Computed values

Si in the Σ19 (331)[1-10] symmetrical tilt grain boundary of fcc Al, 1.15 solutes per nm² of boundary by r²SCAN (remark: this method missed its lab check) => segregation energy at the most stable site, relative to the most stable site in bulk Al (negative = bound) -0.34 eV